Calculated properties

formula & space group & case & experimental value & method & remark & result \\
\hline
Ti$_5$Si$_4$ & Pnma, no. 62 & dilute solid solution of nickel & - & PBEsol & - & Ti-site substitutional solution enthalpy of Ni -0.15 eV; enthalpy of solution of Ni substituting for Ti at the solubility limit 0.89 eV; change in supercell volume on replacing one titanium atom with nickel -7.5 Å³ \\
SnBeAg$_2$S$_4$ & I$\bar{4}$2m, no. 121 & (211)-oriented surface & - & r2SCAN+rVV10 & - & surface energy 0.7 J/m2 \\
Sn7Ge16TaO48 & C2 & - & - & r2SCAN & - & ρ 5.05 g/cm^3; formation energy with respect to competing phases 89 meV/atom; cohesive energy (E$_{coh}$) 4.98 eV/atom; Fermi-level density of states 0.04 per eV per atom \\
Ca$_2$Te$_3$O$_8$ & C2/c, no. 15 & - & - & r2SCAN & - & ρ 4.07 g/cm^3; formation energy with respect to competing phases 16 meV/atom; cohesive energy (E$_{coh}$) 4.48 eV/atom \\
CaPbTe2 & R-3m & (10-14) surface, against: Si & - & band alignment in G0W0 (on r2SCAN's bands) & - & quasiparticle ionisation energy (IE) from G_0W_0 5.22 eV; EA (G0W0) 2.86 eV; CBO vs Si (G0W0, most stable face) 1.76 eV; hole barrier height from Si (G0W0, most stable facet) -0.72 eV; quasiparticle barrier height min(Φ$_e$, Φ$_h$) from Si at the G_0W_0 level -0.72 eV \\
Zr$_6$P$_2$O & C2/m, no. 12 & - & - & r2SCAN & - & ρ 6.49 g/cm^3; formation energy with respect to competing phases 24 meV/atom; cohesive energy (E$_{coh}$) 6.30 eV/atom; Fermi-level density of states 0.53 per eV per atom \\
NiCo$_7$Si$_{16}$ & Fm$\bar{3}$m, no. 225 & (111)-oriented surface, ISPIN = 1 & - & PBEsol & - & surface energy 1.7 J/m2 \\
Ti3TaC2N2 & R-3m & - & - & r2SCAN & - & mean atomic volume 10 Å3/atom \\
Mn$_7$MgBa$_{16}$I$_{48}$ & P$\bar{1}$, no. 2 & - & - & r2SCAN+U+rVV10 & - & formation energy -1.7 eV/atom \\
HgXe$_7$I$_8$F$_{56}$ & C2/m, no. 12 & (001)-oriented surface & - & r2SCAN+rVV10 & - & surface energy 0.2 J/m2 \\
Ti$_4$O$_5$ & I4/m, no. 87 & - & - & r2SCAN+rVV10 & - & formation energy -3.0 eV/atom \\
Nb$_2$BaO$_6$ & Pbam, no. 55 & (010)-oriented surface & - & r2SCAN & - & IP 5.7 eV \\
Y3U2O10 & C2/m & - & - & r2SCAN & - & theoretical electronic band gap 0.3 eV \\
AlCdCuTe$_3$ & C222$_1$, no. 20 & - & - & r2SCAN+rVV10, without spin-orbit coupling, averaged at 300 K, over all directions & - & average hole effective mass 0.75 m0 \\
TiS$_3$ & P2$_1$/m, no. 11 & - & - & r2SCAN+rVV10 & - & formation energy -1.2 eV/atom \\
InSb3Se6 & P21/m & - & - & HSE06+D3 & - & theoretical electronic band gap 0.8 eV \\
Ba2ZnTeO6 & R-3m & - & - & HSE06 & - & theoretical lowest direct bandgap 4.06 eV; ρ 6.64 g/cm^3; formation energy with respect to competing phases -25 meV/atom \\
wurtz-kesterite ZnAg$_2$SiS$_4$ & - & - & band gap = 3.28 eV (monoclinic, direct) & DD-r2SCANH with spin-orbit coupling & - & theoretical electronic band gap 3.4 eV \\
CaAg2O4 & I41/a & - & - & r2SCAN & - & formation energy -1.1 eV/atom \\
Y$_3$C$_2$ & P$\bar{3}$m1, no. 164 & - & - & r2SCAN+rVV10 & - & ρ 4.60 g/cm^3; formation energy with respect to competing phases 13 meV/atom; cohesive energy (E$_{coh}$) 6.12 eV/atom; Fermi-level density of states 0.35 per eV per atom \\
Al$_2$Pt$_3$Sr & P6/mmm, no. 191 & neutral V$_{Pt}$ & - & r2SCAN with the RPA's correction & - & RPA-corrected E$_f$(V_Pt) 2.53 eV \\
RuAl$_{16}$Ga$_7$In$_8$O$_{48}$ & C2, no. 5 & - & - & r2SCAN & - & ρ 4.86 g/cm^3; formation energy with respect to competing phases 126 meV/atom; cohesive energy (E$_{coh}$) 5.47 eV/atom \\
ThRhSb & F-43m & (100) surface & - & r2SCAN & - & surface energy 1.1 J/m2 \\
CuMg2GaSe4 & Pmn21 & neutral Ga vacancy & - & r2SCAN+rVV10 & - & net magnetic moment of the vacancy supercell relative to the pristine supercell 2.96 μ_B \\
RhHf$_5$Sb$_2$ & I4/mcm, no. 140 & - & - & r2SCAN & the magnetic order is undecided & maximum local magnetic moment 0.08 μ_B; J$_s$ 0.04 T; abs(P(E$_F$)) 9 %; energy gain of the FM state over the most stable alternative spin configuration 1 meV per magnetic atom \\
K3Cr(O2)4 & I-42m & - & - & r2SCAN+U & the magnetic order is undecided & net spin moment 0.1 μB/atom \\
SnIrLa$_3$ & Pnma, no. 62 & (103)-oriented surface & - & r2SCAN & - & work function 2.6 eV \\
GaAu$_2$Ca & Pnma, no. 62 & - & - & r2SCAN & - & net spin moment 0.0 μB/atom \\
Cd$_3$Ag$_2$ & C2/m, no. 12 & - & - & r2SCAN & - & net spin moment 0.0 μB/atom \\
Al$_4$SiC$_4$ & P6$_3$mc, no. 186 & Co$_{i}$ & - & the study of a defect (r2SCAN, against HSE06's band edges) & - & defect formation energy at mid-gap under the most favorable growth conditions 3.47 eV; formation energy of the interstitial with the Fermi level at midgap, referenced to the pure element 2.78 eV \\
MgLa$_2$O$_4$ & Cmce, no. 64 & - & - & r2SCAN & - & theoretical electronic band gap 3.6 eV \\
Al$_2$SrSiO$_3$N$_2$ & P2$_1$2$_1$2$_1$, no. 19 & - & - & HSE06 & - & theoretical electronic band gap 4.4 eV \\